DFT results

1. alpha-gallia, point defect Ir<sub>Ga</sub>: r2SCAN Q<sub>Bader</sub>(Ir), q = +3 2.26 e, Q<sub>Bader</sub>(Ir), q = +2 2.06 e, Q<sub>Bader</sub>(Ir), q = +1 1.79 e, Q<sub>Bader</sub>(Ir), q = 0 1.41 e
2. beta-trisilicon tetranitride (P6<sub>3</sub>/m), point defect Cd<sub>Si</sub>, charge -1, spin 1/2, about Cs symmetry, nucleus: Si with 4 N at 1.73 to 1.74 Å, 3.3 Å from the atom with the most spin, mean of 2 alike: PBEsol on HSE06 geometries (remark: the isotropic part lacks core polarization) ²⁹Si isotropic hyperfine coupling constant 3.16 MHz, axial spin-dipolar term b of the ²⁹Si A-tensor (A∥ = a<sub>iso</sub> + 2b) -0.38 MHz
3. Ru(0001), with a full layer of H in fcc hollows, N atom (in C8H22N2Si; bonded to H, C and Si) of reacted SiH2(NHtBu)2 (turned into C8H23N2Si (with H from the slab, on Ru)), coverage 0.63 per nm²: r2SCAN ΔSCF on r2SCAN+rVV10 geometries (remark: its lab check passed, but had no case like this; other products may be lower) N 1s BE (vs. E<sub>F</sub>, one-point calibration to experiment) 398.51 eV
4. zinc(II) oxide (ZnO), In<sub>Zn</sub>–Na<sub>Zn</sub> complex, lowest-energy structure taken separately for each charge: HSE06 (remark: not checked against measurements) hydrostatic strain-induced shift in formation energy for charge state q = 0 at ΔV/V = -1.5% 160 meV, hydrostatic strain-induced shift in formation energy for charge state q = 0 at ΔV/V = +1.5% -159 meV, formation energy at -2% (001) biaxial strain relative to the unstrained crystal, q = 0 270 meV, formation energy at +2% (001) biaxial strain relative to the unstrained crystal, q = 0 -317 meV, change in defect formation energy at -1% strain under uniaxial stress along [100] for charge state 0, most favorable orientation 39 meV, change in defect formation energy at +1% strain under uniaxial stress along [100] for charge state 0, most favorable orientation -44 meV
5. an extra In atom in amorphous NbN, relaxed from the largest voids, mean over sites: r2SCAN (remark: this method missed its lab check; a learned potential made the glass; other atoms move most in some hops; an estimate, as the glass settled further at some sites; the glass settled further at some sites; single hops understate the barrier to diffusion) E<sub>sol</sub>(TS) of the lowest-barrier hop, ref. bulk In 3.66 eV
6. amorphous indium zinc oxide with an atomic In:Zn ratio of 1:5, Zn atom (bonded to 4 O at 1.93 to 2.06 Å) (the higher in coupling of 2 such), quenched structure 4, no defects: r2SCAN with semicore states (remark: such values missed their lab check; a learned potential made the glass) QCC C_Q for Zn-67 18.0 MHz
7. reaction TiI4(g) + 6 SiH4(g) → TiSi2(s) + 4 SiH3I(g) + 6 H2(g), per TiI4 consumed: ωB97M(2) with measured sublimation enthalpies and rev-vdW-DF2's formation energy of the solid (remark: the same calculation in ωB97M-V missed its lab check) 298 K reaction enthalpy -0.48 eV
8. corundum (aluminium oxide), interstitial vanadium, at the global minimum of its migration energy profile: PBEsol (remark: the supercell may bias an open shell's anisotropy; not checked against measurements) minimum eigenvalue of the elastic dipole tensor P(q = +2), electron chemical potential at the VBM (positive for a defect that expands the host) 11.0 eV, elastic dipole P<sub>mid</sub> (intermediate eigenvalue, positive for outward expansion of the crystal), charge +2, E<sub>F</sub> = VBM 11.0 eV, elastic dipole tensor, max. principal value (q = +2, E<sub>F</sub> at VBM, > 0 for expansion) 38.0 eV
9. reaction SiH<sub>3</sub>Cl* → SiH<sub>2</sub>Cl* + H* on Si-terminated tetragonal MoSi<sub>2</sub>(112) precovered with 1.8 C<sub>6</sub>H<sub>6</sub> per nm², cell cross-section 1.65 nm^2: harmonic transition-state theory on r2SCAN+rVV10//rev-vdW-DF2 (remark: the same calculation in rev-vdW-DF2 missed its lab check on clean surfaces' barriers; an adsorbed state may be short-lived; DFT didn't follow the whole path) 300 °C reverse rate constant per site at unit coverages, log10(k/s⁻¹) 3.1
10. one Sc atom on free-standing pristine monolayer InSe, where it lands: r2SCAN+rVV10 (remark: this method missed its lab check) d<sub>⊥</sub> from the sheet mid-plane 3.54 Å
11. TaTiN<sub>2</sub> (I4<sub>1</sub>/amd), H bound to the N vacancy, H coordination: 3 Ti + 3 Ta: r2SCAN (remark: the real crystal is probably full of vacancies, unlike this ideal one; rough, from a coarse k-mesh) defect relaxation volume 0.0 Å³
12. amorphous In-Zn oxide (In:Zn = 5:1), Zn atom (neighbours O at 1.98, 1.98 and 2.05 Å; H at 1.63 Å; nearest metal In at 3.16 Å; 1.63 Å from the defect) at an O vacancy holding two H (charge +2; as one H on metal and a hydroxyl; the missing O was bonded to 2 In and 1 Zn; nearest metals Zn at 1.9 Å, In at 2.3 Å, In at 2.5 Å, Zn at 2.7 Å and In at 3.4 Å): LAK ΔSCF on r2SCAN geometries (remark: not checked against measurements; a learned potential made the glass; without the cell's charged background, about 0.2 eV higher per unit of positive charge) XPS chemical shift ΔE<sub>b</sub> of the Zn 2p level relative to its mean in the defect-free film 0.37 eV
13. amorphous indium zinc oxide with an atomic In:Zn ratio of 1:1, Zn atom (bonded to 4 O at 1.92 to 2.01 Å), quenched structure 6, no defects: LAK on r2SCAN geometries (remark: such values missed their lab check; a learned potential made the glass) QCC C_Q for Zn-67 20.6 MHz
14. initially clean Ir(100) after adsorption of 0.9 N atoms per nm², 1.18 nm^2 surface supercell: r2SCAN+rVV10 mean Bader charge per added nitrogen atom bonded to 4 Ir -0.86 e, mean N-Ir bond length for added N bonded to 4 Ir 2.089 Å
15. the aqueous cleavage of the Si-Si bond of SiH3-SiH3 (a cluster model of silicon) by HF2⁻, no further explicit waters, etchant at 1 mol/L, associative path: LC-ωPBE-D3(BJ)/SMD//B3LYP-D4 (remark: this method missed its lab check; the change with temperature is unreliable; B3LYP-D4 and ωB97M-V disagree, so the saddle may be misplaced; with so few waters the barrier may be far off) common logarithm of the transition-state theory (TST) rate per bond per second in 1 molar etchant at 80 °C -1.0
16. In-Ga-Zn oxide (amorphous, 1:3:2 metal atomic ratio), O atom (bonded to 2 Ga and 1 Zn at 1.83 to 2.00 Å), quenched structure 8, no defects: r2SCAN with semicore states (remark: such values missed their lab check; a learned potential made the glass) ¹⁷O quadrupolar coupling constant C_Q -4.26 MHz
17. the reaction SiH3CH3* → CH3* + SiH3* on Si-terminated NiSi2(111) precovered with 15.6 Si per nm², 1.15 nm² cell: optB88-vdW//rev-vdW-DF2 (remark: the same calculation in rev-vdW-DF2 missed its lab check on clean surfaces' barriers) transition-state energy relative to the adsorbed reactant 1.81 eV, E<sub>a</sub>,app (from the gas-phase reactant) 1.51 eV
18. Ti(OiPr)4 adsorbed on bare MgO(100), intact molecule, surface coverage 0.57 nm^-2: rev-vdW-DF2//r2SCAN+rVV10 (remark: not checked against measurements) ΔE<sub>ads</sub> (negative means binding) -1.97 eV
19. In-Ga-Zn oxide (amorphous, 5:1:3 metal atomic ratio), O atom (bonded to 2 In and 2 Zn; 2.90 Å from the defect) at an O vacancy holding one H (charge +1; as H on metal; the missing O was bonded to 3 In and 1 Zn; nearest metals Zn at 1.9 Å, In at 2.1 Å, In at 2.2 Å, In at 2.8 Å and Zn at 3.0 Å): r2SCAN (remark: not checked against measurements; a learned potential made the glass; without the cell's charged background, about 0.2 eV higher per unit of positive charge; with the core hole its sign may differ) initial-state O 1s core-level shift (CLS) from the mean O binding energy in the defect-free film -0.36 eV, initial-state O 1s core-level binding energy shift relative to the same atom in the defect-free structure 0.09 eV
20. In-Ga-Zn oxide (amorphous, 3:2:1 metal atomic ratio), In atom (with a share of the trapped electrons; neighbours O at 2.15, 2.25, 2.27, 2.42 and 2.46 Å; nearest metal Ga at 2.98 Å; 1.86 Å from the defect) at an O vacancy (charge 0; the missing O was bonded to 2 In and 1 Ga; nearest metals In at 1.7 Å, In at 1.9 Å, Ga at 2.6 Å, Ga at 3.1 Å and Ga at 3.4 Å): LAK on r2SCAN geometries (remark: such values missed their lab check, which had only other elements; a learned potential made the glass) ¹¹⁵In nuclear quadrupole coupling constant (C_Q) 135 MHz, quadrupole asymmetry parameter η 0.79
21. AlN (P63mc) with Sn on 6.25% of the Al sites (3.0×10²¹ cm⁻³), periodic array of neutral dopants, at the undoped r2SCAN lattice, no spin-orbit coupling: TASK on r2SCAN geometries (remark: not checked against measurements; its carriers are neither clearly free nor bound) theoretical mean position of the majority-spin Sn s level in the band gap with respect to the valence band top 4.18 eV, theoretical minimum energy of the majority-spin Sn s impurity band in the band gap, measured from the valence-band edge 4.02 eV, theoretical upper edge of the majority-spin tin s level in the band gap above the valence-band maximum 4.38 eV, occupation of the majority-spin Sn s level in the band gap 99 %, localisation on Sn of the majority-spin Sn s defect level in the gap 31 %
22. ruthenium monoaluminide (RuAl) (Pm-3m), I bound to the Al vacancy: r2SCAN (remark: not checked against measurements; the lowest interstitial has a host atom off its site, which may take a high barrier to reach; the small cell strains the interstitial, raising its energy; the lone vacancy reconstructs, with one Ru atom moved from its own site to a site of Al) log10 of the vacancy-to-host-atom ratio at which half of the iodine is trapped at 100 °C -116.2, log10 of the vacancy-to-host-atom ratio at which half of the iodine is trapped at 400 °C -63.5, log10 of the vacancy-to-host-atom ratio at which half of the iodine is trapped at 800 °C -39.0
23. Mo monomer on Cu(111) with a quarter of the first-layer atoms replaced by Ti: transition-state theory on PBEsol with r2SCAN+rVV10's prefactor (remark: not checked against measurements; the added element's arrangement is assumed; the prefactor is assumed, and may be tenfold off) exchange rate per path with a surface atom at 25 °C 3.0 s⁻¹, exchange rate per path with a surface atom at 100 °C 880 s⁻¹, exchange rate per path with a surface atom at 250 °C 570000 s⁻¹, exchange rate per path with a surface atom at 400 °C 2.1e+07 s⁻¹
24. InMe3 adsorbed on Ge(100)-(2×1), with one SH and one H on each dimer, and every SH on the same side of the row, coverage 0.78 per nm², reacted: split into InC2H7S (with SH from the surface, on S) and CH3 (on Ge), 1 In-C bond opened: RPBE-D3//r2SCAN+rVV10 (remark: not checked against measurements; other products may be lower) ΔE<sub>ads</sub>, reactive, from the gas phase (exothermic < 0) -1.03 eV